amorphous phase of Zr2Al2O7, reaction Zr-O + HBr → Zr-Br + H-O of one molecule with one Zr-O bond, lowest found in a search over such bonds
functional: r²SCAN on r²SCAN+rVV10 geometries
remark: the same calculation in r2SCAN+rVV10 missed its lab check on reaction energies; a learned potential made the glass; the search is unsure in glasses with a metal; the attacked bond doesn't fully break
ΔE_rxn (vs. free molecule + empty glass, negative = favourable): 0.22 eV